Compound & Symmetry & Case & Method & Lowest zone-center optical phonon frequency (negative if imaginary) [cm⁻¹] \\
\hline
Cs2YbCl4 & I4/mmm & +0.75% biaxial strain in the (001) plane & LDA & 40.32 \\